First-principles data

Formula, Symmetry, Method, Result, measured
Al1 Be2 Sb1 Te2, #36, hybrid DFT (HSE06), calculated least direct gap 2.48 eV; calculated band gap with spin-orbit coupling 1.90 eV, -
Cs1 F2 Nb1 O5 W1, #1, hybrid DFT (HSE06), calculated least direct gap 4.32 eV, -
Cd1 Li1 Na1 S4 Sn1, #13, HSE06+D3, calculated least direct gap 2.27 eV; calculated band gap with spin-orbit coupling 2.27 eV; density 4.31 g/cm³; energy above competing phases 11 meV/atom, -
Ca2LaPI4, P3m1, hybrid DFT (HSE06), calculated least direct gap 2.92 eV; calculated band gap with spin-orbit coupling 2.59 eV, -
CsTlF3, Fm-3m, hybrid DFT (HSE06), calculated least direct gap 3.75 eV; calculated band gap with spin-orbit coupling 3.15 eV, -
Ge2 I24 Mn13, #163, r²SCAN+U+rVV10, calculated least direct gap 1.70 eV; calculated band gap with spin-orbit coupling 1.53 eV, -
Ag1 Au2 In1 O6 Sc2, #12, HSEsol, calculated least direct gap 3.30 eV; density 8.07 g/cm³; energy above competing phases 23 meV/atom, -
scandium orthoaluminate (ScAlO3), #148, HSE06+D3, calculated least direct gap 6.57 eV; density 4.07 g/cm³; energy above competing phases 69 meV/atom, "ScAlO3 (perovskite, Pnma): density = 4.28 g/cm³"
Al1 Ca1 Mg1 N4 P1, #144, hybrid DFT (HSE06), calculated least direct gap 4.73 eV, -
Li3Cu(SO4)2·2H2O, P1, hybrid DFT (HSE06), calculated least direct gap 4.53 eV, -
Ba4Sr4Ca4H5F19, P3m1, hybrid DFT (HSE06), calculated least direct gap 5.03 eV; calculated band gap with spin-orbit coupling 4.91 eV; density 3.93 g/cm³; energy above competing phases 39 meV/atom, -
Cs2Rb2Ge4Ta2O15, C2, hybrid DFT (HSE06), calculated least direct gap 5.08 eV, -
Ac2ScAlO6, R-3, hybrid DFT (HSE06), calculated least direct gap 5.77 eV, -
B1 Ba2 La1 O5, #140, hybrid DFT (HSE06), calculated least direct gap 4.49 eV; density 6.58 g/cm³; energy above competing phases 221 meV/atom, -
Ba4 Cr1 Ge1 S8, #26, hybrid DFT (HSE06), calculated least direct gap 1.97 eV; calculated band gap with spin-orbit coupling 1.97 eV, -
Na2Sr3(O2)4, C2/c, hybrid DFT (HSE06), calculated least direct gap 4.63 eV; calculated band gap with spin-orbit coupling 4.63 eV; density 3.88 g/cm³; energy above competing phases 13 meV/atom, -
copper(II) tantalate (CuTa2O6), #14, hybrid DFT (HSE06), calculated least direct gap 3.52 eV; density 8.42 g/cm³; energy above competing phases 22 meV/atom, -
Al3 B1 C1, #194, hybrid DFT (HSE06), calculated least direct gap 2.34 eV, -
Ca1 O12 Pb2 Sn1 Tl1 V3, #2, hybrid DFT (HSE06), calculated least direct gap 3.87 eV; density 5.43 g/cm³; energy above competing phases 23 meV/atom, -
thorium diphosphate (ThP2O7), #4, hybrid DFT (HSE06), calculated least direct gap 7.32 eV; calculated band gap with spin-orbit coupling 7.30 eV, -
Rb2CdZnH2Te2, P21/m, r²SCAN+rVV10, calculated least direct gap 2.32 eV, -
manganese(II) metasilicate (MnSiO3), #15, hybrid DFT (HSE06), calculated least direct gap 4.21 eV; density 3.70 g/cm³; energy above competing phases 6 meV/atom, "MnSiO3 (rhodonite, P-1): density = 3.6 g/cm³"
Cu1 F6 Li1, #148, hybrid DFT (HSE06), calculated least direct gap 2.67 eV, -
Ag4Zn2Br3Cl5, P-43m, hybrid DFT (HSE06), calculated least direct gap 3.05 eV, -